Calculated properties

Q: What does r²SCAN + SOC + Boltzmann transport with a constant mean free path give for YNi<sub>2</sub>Si<sub>2</sub> (#139) (r²SCAN geometry) (remark: not checked against measurements)?
A: The three-axis-averaged transverse orbital Δρ/ρ(0) at Bℓ = 100 T nm (ℓ the mean free path) is 0.78 %, the three-axis-averaged transverse orbital Δρ/ρ(0) at Bℓ = 1000 T nm (ℓ the mean free path) is 22 %, the orbital LMR at B × MFP = 100 T nm (mean of three axes) is 0.38 % and the orbital LMR at B × MFP = 1000 T nm (mean of three axes) is 9.8 %.

Q: What does r²SCAN + Boltzmann transport with a constant mean free path give for beta-brass (CuZn) (Pm-3m) (r2SCAN structure) (remark: not checked against measurements)?
A: The three-axis-averaged transverse orbital Δρ/ρ(0) at Bℓ = 100 T nm (ℓ the mean free path) is 0.72 %, the three-axis-averaged transverse orbital Δρ/ρ(0) at Bℓ = 1000 T nm (ℓ the mean free path) is 14 %, the orbital LMR at B × MFP = 100 T nm (mean of three axes) is 0.12 % and the orbital LMR at B × MFP = 1000 T nm (mean of three axes) is 5.6 %.